Computed values

Compound & Space group & Functional & Remark & Energy of mixing from Ba2Hf3O8 and Ba2Zr3O8 in the C2/m structure [meV/atom] \\
\hline
Ba2Hf2ZrO8 & C2/m & LDA & doubtful: it includes the strain energy of another functional's geometry & 2.992 \\